Simulation summary

Si<sub>0.5</sub>Ge<sub>0.5</sub>(100)-2×1 passivated with one chlorine atom per dimer atom, recoil ejection of SiCl from the surface, kick 25° from the outward normal at a random open azimuth to the group SiCl as a whole, which has 3 Si-Ge bonds to the surface and whose Si lies 2.03 Å below the highest atom, 1.22 nm² cell at 0 K, one trajectory after a recoil of 7.851 eV | r²SCAN molecular dynamics | Δz of SiCl at 135.42 fs 3.52 angstrom | Δz of SiCl at 165.8 fs 4.03 angstrom | Δz of SiCl at 200.35 fs 4.55 angstrom | Δz of SiCl at 235.75 fs 5.04 angstrom